Zr3Mn8Al [P3m1] / r²SCAN / ρλ along the worst axis: 55.4 ×10⁻¹⁶ Ω m²